Q: What does DFT (r2SCAN) give for Y₂SiMoO₈ in I4̄?
A: The E_f is -3.18 eV atom⁻¹.